Calculated properties

compound, case, functional, remark, result
"m-HfO₂ (001) slab in vacuum (P21/c, 6 cation layers)", "substitutional NH on O sites, 1 per side per 26 Å² cell", HSE06 on r2SCAN+rVV10 geometries, this method missed its lab check; sensitive to the arrangement of H; the k-mesh can miss a band edge, bulk-referenced ionization potential (average of the two surfaces) 7.46 eV
a free-standing (100) film of 4 cation layers cut from non-polar orthorhombic (Pbcn) Hf0.5Zr0.5O2, "indexed on a 4.9 × 5.7 × 5.2 Å cell, Hf and Zr in alternate planes, bare", one-shot HSE06 on r2SCAN+rVV10 orbitals and geometries, not checked against measurements; the k-mesh can miss a band edge, E_vac − E_VBM averaged over both surfaces 8.32 eV; mean electron affinity of the two faces 2.74 eV; calculated E_g (counting any surface states) 5.6 eV
polar o-phase (Pca21) ZrO₂ (001) film with 8 layers of metal ions and vacuum on both sides, "uncapped film with its in-plane lattice relaxed, polar direction c, areas of the unrelaxed cut, sides named by that cut's polarization", one-shot HSE06 on r2SCAN+rVV10 orbitals and geometries, "not checked against measurements; the film left that phase as it relaxed, and what it became depends on the search; the k-mesh can miss a band edge", ionization potential E_vac − E_VBM at the positively polarized surface 8.48 eV; IP on the negative side of the polarization 8.48 eV; electron affinity (EA) on the face with positive polarisation charge 3.06 eV; depth of the conduction band minimum below the vacuum level of the negative polar face 3.05 eV; calculated E_g (counting any surface states) 5.4 eV